Simulation summary

DFT (PBEsol) run on In2Sc3P3N2 (C2/m, no. 12) finished: volume per atom = 17 A^3/atom